DFT results

When cubic PbZrO3 (space group Pm-3m) (started as Pmmm) is calculated with SevenNet-0 (machine-learned potential), the energy relative to the Pm-3m structure is 0.00 meV/atom.
We ran DFT-PBE on rhombohedral Sb (space group R-3m) (remark: doubtful: it includes the strain energy of another functional's geometry) and found that its energy relative to the Pm-3m structure is -69.20 meV/atom.
When cubic HfPbO3 (space group Pm-3m) (started as Pmmm) is calculated with DFT-PBE, the energy relative to the Pm-3m structure is 0.00 meV/atom.
We ran DFT-PBE on tetragonal TiPbO3 (space group P4mm) and found that its energy relative to the Pm-3m structure is -43.78 meV/atom.
We ran DFT-PBEsol on hexagonal YAlO3 (space group P63/mmc) and found that its energy relative to the Pm-3m structure is -21.47 meV/atom.